We ran PBEsol on a neutral Ir antisite on the Zn site in rhombohedral SrIrCuZn in No. 160 (32-atom cell, from the pure elements) and found that its defect formation energy is 0.28 eV.
We ran MS-B86bl on an Ag-for-Rh substitution (site 4 of 5) in monoclinic Rh10GeAs4 in No. 12 (1 in 30) and found that its density of states within about 0.4 eV of the Fermi energy is 0.386 states/eV per atom.
We ran HSE06 on a (001)-oriented surface of tetragonal CrAl8 in No. 139 (7.8 Å film) and found that its density of states within about 0.2 eV of the Fermi energy is 0.356 states/eV per atom and its largest local spin magnetic moment μ_spin is 4.005 μB.
We ran HSE12 on a slab cut parallel to the (110) plane of Zr2MnRh (about 11 Å thick) and found that its calculated energy gap is 0.00 eV.
When orthorhombic La4Cd2Zn2SbP3O4 in No. 42 is calculated with r2SCAN (remark: doubtful: it includes the strain energy of another functional's geometry), the formation energy is -2.00 eV per atom.
We ran WC on Ru2AlGa3 in C2 (remark: doubtful: it includes the strain energy of another functional's geometry) and found that its RuAl2–RuGa2 mixing energy (Fddd endmembers as reference) is -6.974 meV/atom.
We ran LDA on Mg4PdAu2 in R-3m (remark: doubtful: it includes the strain energy of another functional's geometry) and found that its formation energy is -0.63 eV per atom.
We ran M05 on N substituting for O (site 6 of 6) in Sr2H3B5O11 in C2 (1 in 22) and found that its calculated electronic gap between occupied and empty levels is 3.920 eV, its total magnetization of the cell is 1 μB and its largest local spin magnetic moment μ_spin is 0.637 μB.
When a Mg-for-Fe substitution in rhombohedral LiLa2FeO6 in No. 148 (1 in 4) is calculated with DD-r2SCANH (remark: not the ground state), the calculated largest Eg near the Fermi energy is 1.081 eV, the calculated electronic gap between occupied and empty levels is 0.785 eV, the total magnetization of the cell is 6 μB and the largest local spin magnetic moment μ_spin is 2.696 μB.
When a Si-for-As substitution in orthorhombic Ga7AlP6As2 in No. 35 (1 in 4) is calculated with r2SCAN, the substitution energy E_sub is 1.68 eV.
We ran HSE06 on an Al-for-Ti substitution in A15 Ti3Ir (1 in 24) and found that its density of states within about 0.4 eV of the Fermi energy is 0.774 states/eV per atom.
We ran r2SCAN on orthorhombic Ca5Sn2Sb in No. 69 and found that its density of states within about 0.4 eV of the Fermi energy is 0.286 states/eV per atom.